DFT results

## intermetallic AuAl<sub>2</sub> [Fm-3m], argon trapped by the aluminum vacancy
RPBE on rescaled r2SCAN geometries results
remark: not checked against measurements
base-10 logarithm of the number of vacancies per host atom needed to bind half of the argon atoms at 100 °C: -33.5
base-10 logarithm of the number of vacancies per host atom needed to bind half of the argon atoms at 400 °C: -18.9
base-10 logarithm of the number of vacancies per host atom needed to bind half of the argon atoms at 800 °C: -11.9

## AlAs(110) slab, otherwise clean, reaction Cl* + H* → HCl(g) (recombinative desorption) at two bonded surface atoms (Al-Cl and As-H), 1.36 nm² surface cell
transition-state theory on RPBE//r2SCAN+rVV10 results
remark: r2SCAN+rVV10 missed its lab check on barriers
log_10 of the elementary rate constant k in s⁻¹ for passage over the barrier at T = 400 °C: 3.0
log_10 of the elementary rate constant k in s⁻¹ for passage over the barrier at T = 550 °C: 4.9
log_10 of the elementary rate constant k in s⁻¹ for passage over the barrier at T = 700 °C: 6.2

## (0001) face of beta-Si<sub>3</sub>N<sub>4</sub> bearing 6.0 fluorine atoms and 6.0 NH groups per square nanometer, etch step (*N)2SiF2 + COF2(g) → (*N)SiF3 + *N(COF) (COF2 breaking the Si-N back bond; once the site has reacted with 1 HF; the site also has a dative bond to *NH2), 1.50 nm² supercell
transition-state theory on rev-vdW-DF2//r2SCAN+rVV10 results
remark: r2SCAN+rVV10 missed its lab check on barriers
log10 of the forward rate per vacant site (s⁻¹) from the gas at a reactant partial pressure of 1 Torr and 25 °C: -19.1
log10 of the forward rate per vacant site (s⁻¹) from the gas at a reactant partial pressure of 1 Torr and 250 °C: -11.0
log10 of the forward rate per vacant site (s⁻¹) from the gas at a reactant partial pressure of 1 Torr and 600 °C: -6.4
common logarithm of the rate coefficient in s⁻¹ for crossing the barrier from the adsorbed state at 25 °C: -11.2
common logarithm of the rate coefficient in s⁻¹ for crossing the barrier from the adsorbed state at 250 °C: -2.0

## low quartz (O<sub>2</sub>Si), zirconium–sodium complex (Zr<sub>Si</sub>–Na<sub>i</sub>), charge 0, spin 1/2, about C1 symmetry, nucleus: O with 2 Si at 1.62 to 1.63 Å, 3.32 Å from the atom with the most spin
r2SCAN on HSE06 geometries results
remark: this charge is never the stable one; in a test radical the isotropic part was over 25% off the all-electron value
¹⁷O isotropic hyperfine coupling constant: -14.4 MHz
electron–nuclear dipolar coupling constant T for ¹⁷O (A∥ = A<sub>iso</sub> + 2T): -1.65 MHz

## reaction AlH3(N(CH3)3)* → AlH3* + N(CH3)3* on Al-terminated γ-TiAl(110) precovered with 8.8 CH3 per nm², 1.37 nm² surface supercell
RPBE//rev-vdW-DF2 results
remark: the surface itself rearranges; the layer rearranges into a lower form than its reference; it may split as it lands; counts from the reactant's rearranged layer; the search may have missed a lower arrangement of the layer; may include a further rebuilding of the surface; the layer is metastable; only an estimate, as no saddle converged
energy barrier for the surface reaction from the adsorbed initial state: 0.07 eV

## germanium vacancy close to the Ge(001)/Al<sub>2</sub>O<sub>3</sub> interface, 0.6 Å into the Ge from interface 1, the upper (001) face of Ge against Al2O3, at a site bonded to 2 Ge + 2 O
DFT-HSE06 results
remark: one site in one model
net spin moment of the cell at charge -2: 0.00 μB
shortest interatomic distance across the vacant site, O-Ge, for charge state q = -2: 1.75 Å

## alpha-Al<sub>2</sub>O<sub>3</sub>, nitrogen–silicon complex (N<sub>O</sub>–Si<sub>Al</sub>), spin-1/2 center with charge -1 and roughly C1 symmetry
PBEsol on HSE06 geometries results
remark: this charge is never the stable one
summed spin population Σρ(Al): 0.07 electrons
summed spin population Σρ(N): 0.04 electrons
summed spin population Σρ(O): 0.42 electrons
summed spin population Σρ(Si): 0.47 electrons

## Mg substituted on the Al site at the (211) twin boundary in CuAl<sub>2</sub> (θ phase), solute coverage 1.36 atoms/nm²
DFT-r2SCAN results
remark: may include another fault beside the boundary
shortest Mg–Cu interatomic distance: 2.60 Å
shortest Mg–Al interatomic distance: 2.75 Å
magnesium solute charge by Bader partitioning: 1.60 e
dilation normal to the GB plane relative to the clean GB: 0.04 Å